Compound & Space group & System & Method & Remark & Result \\
\hline
N4 Ta2 Ti1 W1 & P3m1 & - & r²SCAN & - & density of states N(E) averaged over approximately E$_{F}$ ± 0.2 eV 0.242 states/eV per atom \\
SbAsO3 & - & neutral Sb vacancy in a sheet, 30-atom cell & r2SCAN+D3(BJ)-ATM & doubtful & ionisation energy 6.8 eV \\
Cu1 Pt8 & I4/mmm & Ni incorporated on the Pt sublattice (Ni$_{\mathrm{Pt}}$) (next to 2 Cu and 10 Pt), x_Ni = 12.5% & HISS & - & density of states N(E) averaged over approximately E$_{F}$ ± 0.4 eV 0.517 states/eV per atom; spin polarization P close to the Fermi level -6.97 %; maximum spin magnetic moment on a single atom 1.533 μB \\
Ge2 Ru7 Si5 & P4/mmm & - & r²SCAN & - & E$_{f}$ -0.5 eV per atom \\
Al4 La1 Nb2 & I4/mmm & vanadium incorporated on the Nb sublattice, 1 out of 8 & r2SCAN+SOC & - & substitution energy E$_{sub}$ 0.5 eV \\
Cu2TeBr6 & R-3 & sheet, 1 layer & HISS & - & calculated minimum direct band gap 3.052 eV; directional harmonic mean hole mass ⟨1/m$_{h}$*⟩⁻¹ 4.307 mₑ \\
Cu2 Eu1 Si2 & I4/mmm & - & OFR2 & - & density of states N(E) averaged over approximately E$_{F}$ ± 0.2 eV 1.216 states/eV per atom; spin polarization P close to the Fermi level 74.50 %; maximum spin magnetic moment on a single atom 6.214 μB \\
chalcopyrite CuGaSe$_{2}$ & I$\bar{4}$2d & Mo incorporated on the Ga sublattice (Mo$_{\mathrm{Ga}}$), 1 out of 8 & r²SCAN & - & substitution energy E$_{sub}$ 2.3 eV \\
Cd1 K2 Sn1 & Cmcm & neutral antisite Sn on the Cd sublattice (Sn$_{\mathrm{Cd}}$), 32-atom supercell & AM05 & doubtful: the moment doesn't fit the electron count, so bands are partly filled on this k-mesh & total magnetization of the cell 1.128 μB; maximum spin magnetic moment on a single atom 0.138 μB \\
CaMg5Sc4 & P4/mmm & neutral Sc vacancy (next to 8 Mg and 6 Sc), 40-atom cell, from the pure elements & r2SCAN+D3(BJ)-ATM & - & formation energy 1.8 eV \\
(010) Co2 Ni1 Si2 Ti1 surface & P2$_{1}$/m & 7.3-Å-thick slab & MACE-MPA-0 (machine-learned potential) & - & E$_{surf}$ 2.4 J m-2 \\
B2 ScRu & - & Mn incorporated on the Sc sublattice (Mn$_{\mathrm{Sc}}$), 1 out of 16 & GGA-PBEsol & - & substitution energy E$_{sub}$ 1.2 eV \\
As2 Cr1 La1 & R$\bar{3}$m & - & r²SCAN & - & lattice parameter along the a axis 4.073 angstrom; c lattice constant 18.57 angstrom; volumetric mass density 6.363 g/cm³; average nearest-neighbour interatomic distance 2.737 angstrom; smallest interatomic separation 2.646 angstrom \\
Cu1 Mg2 Sc3 & P4/mmm & Pb incorporated on the Mg sublattice (Pb$_{\mathrm{Mg}}$), 1 out of 8 & PET-OMAD-S (machine-learned potential) & - & substitution energy E$_{sub}$ -1.3 eV \\
F2 O3 Te2 & P$\bar{1}$ & 2D sheet, 1L nanosheet & HSE06+D3 & - & calculated band gap 4.9 eV \\
Ir3 La2 Pt1 Sn4 & P$\bar{4}$m2 & neutral La vacancy (V$_{\mathrm{La}}$), 30-atom supercell, elemental reference states & BEEF-vdW & doubtful: it includes the strain energy of another functional's geometry & formation energy 4.0 eV \\
In1 O4 Ru1 & - & (001)-oriented slab, approximately 8 Å thick, indexed in the ordered unit cell, with Se on the outermost O sites & HSE & - & calculated band gap 0.0 eV \\
Ta1 Te4 & C2/c & Pd incorporated on the Ta sublattice (Pd$_{\mathrm{Ta}}$), 1 out of 6 & HSE & - & calculated ε(lowest unoccupied) − ε(highest occupied) 0.000 eV \\
(001) P1 Rh1 Ta1 surface & Pnma & 3.6-Å-thick slab & vdW-DF2 & doubtful: it includes the strain energy of another functional's geometry & E$_{surf}$ 1.5 J m-2 \\
(110) Au1 Mo1 V2 surface & P4/mmm & 4.4-Å-thick slab & r²SCAN & - & density of states N(E) averaged over approximately E$_{F}$ ± 0.2 eV 1.108 states/eV per atom \\
Fr2TaCl6 & Fm-3m & (111) surface, 18.0 Å film & HSEsol & - & E$_{vac}$ − E$_{F}$ 3.1 eV \\
Ag1 Pt6 Zr1 & P4/mmm & neutral Pt vacancy (V$_{\mathrm{Pt}}$) (next to 2 Ag, 8 Pt and 2 Zr), 32-atom supercell, elemental reference states & MS2 & doubtful: it includes the strain energy of another functional's geometry & formation energy 2.0 eV \\
Mg1 N4 Zr3 & I4/mmm & P incorporated on the N sublattice (P$_{\mathrm{N}}$) (next to 2 Mg and 4 Zr), 1 out of 20 & PET-OMAD-S (machine-learned potential) & - & substitution energy E$_{sub}$ 3.2 eV \\
CaPb4S5 & Immm & (010) surface, 8.8 Å film & PET-OMat-S (machine-learned potential) & - & E$_{surf}$ 0.3 J m-2 \\
Nb1 Pd12 Ta1 Zn2 & I4/mmm & - & GGA-PBEsol & - & density of states N(E) averaged over approximately E$_{F}$ ± 0.4 eV 0.493 states/eV per atom; shear modulus (VRH average) 81.47 GPa; modulus of elasticity (Hill average) 215.5 GPa; highest Γ-point phonon frequency of the simulation cell 240.1 cm^-1; excess enthalpy over a mechanical mixture of P4/mmm TaPd$_{6}$Zn and P4/mmm NbPd$_{6}$Zn 0.125 meV per atom; Voigt-Reuss-Hill Poisson ratio ν$_{VRH}$ 0.322 \\
Mg1 Te3 Zn2 & Cc & I incorporated on the Te sublattice (I$_{\mathrm{Te}}$) (site 3 of 3), 1 out of 18 & PET-OMAD-S (machine-learned potential) & - & substitution energy E$_{sub}$ 0.1 eV \\
Al1 C1 Zr2 & R$\bar{3}$m & - & r²SCAN & - & lattice parameter along the a axis 3.316 angstrom; c lattice constant 21.79 angstrom \\
Al1 P1 S1 Si1 & - & 2D sheet & WC & doubtful & E$_{vac}$ − E$_{CBM}$ 4.2 eV \\
In2Al4N3P3 & P1 & Sn substituting for In (site 1 of 2), 1 in 4 & r2SCAN+SOC & doubtful: it includes the strain energy of another functional's geometry & substitution energy E$_{sub}$ 0.8 eV \\
Pb2SnS3 & Pmmn & (010) surface, 12.4 Å film & HSE & - & calculated minimum direct band gap 1.202 eV \\
(101) Ag2 Cu3 surface & P4/nmm & 11.3-Å-thick slab & vdW-DF-cx & - & E$_{vac}$ − E$_{F}$ 4.3 eV \\
Ga7Al3 & P-1 & - & GGA-PBEsol & doubtful & density of states N(E) averaged over approximately E$_{F}$ ± 0.4 eV 0.354 states/eV per atom \\